Crystal; Space group; System; Theory; Result
Mo15Si2Sb10; Cm; close pair; DFT-r2SCAN; "density of states within about 0.4 eV of the Fermi energy 0.521 states/eV per atom; pair interaction energy (negative = attractive) -0.079 eV"
Ba2AlSiP; P21/m; (010) surface, 17.3 Å film; DFT-HSE06; electron affinity (EA) 2.54 eV
K₂MgH₄; #139; (001) surface plane, 20.1 Å thick film; PBEsol+D3(BJ); E_surf 0.34 J/m^2
ZnIn₂GeN₄; #121; (100) surface plane, 7.1 Å thick film; DFT-HSE06; theoretical bandgap energy 0.24 eV